Within r²SCAN, RbBeBr2Cl (Cmc21) is found to have a mean electron effective mass of 0.40 m_e.
LuGa4AlP6 (P3m1) was studied in PBEsol, where its mean electron effective mass equals 0.72 m_e.
GdYO2F2 (C2/m) was studied in HSE06 (remark: doubtful), where its mean electron effective mass equals 1.25 m_e.
BePb3STe3 (R3m) was studied in r²SCAN, where its mean electron effective mass equals 1.09 m_e.
Within r²SCAN, TaRuBi (F-43m) is found to have a mean electron effective mass of 0.22 m_e.
LuAuOSe (Cmme) was studied in r2SCAN+SOC, where its mean electron effective mass equals 0.84 m_e.
Within MS-B86bl, CsNaSe (P-6m2) is found to have a mean electron effective mass of 0.31 m_e.
In2H2O2SeS (Pm) was studied in r2SCAN+D4, where its mean electron effective mass equals 0.23 m_e.
Pb2Sn2HgSe5 (Cm) was studied in LDA, where its mean electron effective mass equals 0.21 m_e.
LuScSe2O6F2 (Pm) was studied in mTASK (remark: doubtful), where its mean electron effective mass equals 1.94 m_e.
Within r²SCAN, Be2Si2P3As (C2) is found to have a mean electron effective mass of 0.34 m_e.
Within LDA, AlGeSe (R-3m) (remark: doubtful) is found to have a mean electron effective mass of 0.10 m_e.
CsZnCdBO3Cl2 (R3) was studied in LDA, where its mean electron effective mass equals 0.51 m_e.
BaPBiO6 (P312) was studied in AM05, where its mean electron effective mass equals 0.47 m_e.
Within HSE06, Cd6HgSe3Te4 (R3m) is found to have a mean electron effective mass of 0.08 m_e.
BeLi2SiTe4 (I-4) was studied in PBEsol, where its mean electron effective mass equals 0.56 m_e.
CaHg2Cd2S5 (Imm2) was studied in r²SCAN, where its mean electron effective mass equals 0.16 m_e.
Within PBEsol, MgCd2S2Se (I-4m2) is found to have a mean electron effective mass of 0.14 m_e.
Within HSE06, Mg2Zn4Se5Te (P3) is found to have a mean electron effective mass of 0.15 m_e.
BaPbW2O8 (I-4m2) was studied in r²SCAN, where its mean electron effective mass equals 1.26 m_e.
Within mTASK, Ba2Cd4P2SbAs (I4mm) is found to have a mean electron effective mass of 0.21 m_e.
Lu5InWO12 (P1) was studied in r²SCAN (remark: doubtful), where its mean electron effective mass equals 2.29 m_e.
Within TASK, SnSi5 (I-4m2) is found to have a mean electron effective mass of 0.29 m_e.
HfPdGe (F-43m) was studied in LDA, where its mean electron effective mass equals 0.62 m_e.